First-principles data

monoclinic hafnium(IV) oxide, Al_Hf–H_i center, charge +1, spin 1/2, about C1 symmetry, nucleus: O with 3 Hf at 2.05 to 2.15 Å, 2.61 Å from the atom with the most spin by DD-PBE0 on HSE06 geometries (remark: a lower, rearranged state exists) → isotropic hyperfine interaction with the oxygen-17 nucleus -12.0 MHz, ¹⁷O axial hyperfine parameter b with A∥ = a + 2b -14.7 MHz, site spin magnetisation (Voronoi-cell integration) 0.086 electrons
α-quartz SiO2 (space group P3221), interstitial H next to interstitial H, charge -1, spin 1/2, about C2 symmetry, nucleus: O with 2 Si at 1.60 to 1.63 Å, 2.78 Å from the atom with the most spin, mean of 2 alike by HSE06 (remark: this charge is never the stable one) → isotropic hyperfine interaction with the oxygen-17 nucleus -2.03 MHz, ¹⁷O axial hyperfine parameter b with A∥ = a + 2b -1.25 MHz, ¹⁷O C_Q -5.48 MHz, asymmetry parameter of the electric-field-gradient (EFG) tensor 0.13, site spin magnetisation (Voronoi-cell integration) 0.008 electrons, spin-up minus spin-down p occupation in the atom's PAW sphere 0.005 electrons